Sr4Au5Ge2 (P2/m) by DFT (r2SCAN) → per-atom electron population of the occupied Au(5d) states 9.8, occupied Au 5d band center relative to the Fermi level -4.59 eV, per-atom electron population of the occupied Ge(4s) states 1.6, occupied Ge 4s band center relative to the Fermi level -8.39 eV, per-atom electron population of the occupied Ge(4p) states 3.4, occupied Ge 4p band center relative to the Fermi level -2.61 eV
YInPo2 (R-3m) by r2SCAN+rVV10 → per-atom electron population of the occupied Y(4d) states 1.8, occupied Y 4d band center relative to the Fermi level -3.37 eV, per-atom electron population of the occupied In(5s) states 1.9, occupied In 5s band center relative to the Fermi level -4.67 eV, per-atom electron population of the occupied In(5p) states 1.1, occupied In 5p band center relative to the Fermi level -5.10 eV